First-principles data

| Crystal | Symmetry | Functional | Result |
|---|---|---|---|
| In3AsSb2 | P3m1 | MACE-MPA-0 (machine-learned potential) | volume 34.0 Å³ per atom |
| CaWO3 | Pm-3m | r²SCAN | density 7.328 g/cm³; mean distance to the nearest neighbour 2.138 Å; lattice constant a 3.950 Å; mean distance from the Ca site to its 12 nearest neighbours 2.793 Å |
| Ca6BiSiN2 | Fm-3m | GGA-PBEsol | energy of formation -0.90 eV per atom |
| TaSi6C5Ge2 | R3m | rev-vdW-DF2 | density 4.864 g/cm³; mean distance to the nearest neighbour 2.054 Å; lattice constant a 3.125 Å; lattice constant c 67.19 Å; mean distance from the Ta site to its 4 nearest neighbours 2.080 Å |